DFT results

wurtzite-type AlN with magnesium substituted on 8.33% and hafnium on 8.33% of the cation sites, fully relaxed, single Al40Mg4Hf4N48 SQS; HSE06 (remark: the same calculation in r2SCAN+rVV10 missed its lab check); kt^2 11.4 %